Se on O's site in monoclinic HfO2 in P21/c (charge -1, spin 1/2, on the O site with 3 Hf at a mean 2.08 Å, about C1 symmetry, nucleus: Se with 4 Hf at 2.45 to 2.96 Å and 3 O at 2.66 to 2.78 Å, part of the defect, 2.47 Å from the atom with the most spin) was studied in HSE06 hybrid DFT, where its net unpaired spin inside the atomic Voronoi polyhedron equals 0.011 electrons, its PAW-sphere s spin population of the atom equals -0.001 electrons, its Np↑ − Np↓ in the atom's PAW sphere equals -0.005 electrons and its integrated d spin density inside the atomic PAW sphere equals 0.004 electrons.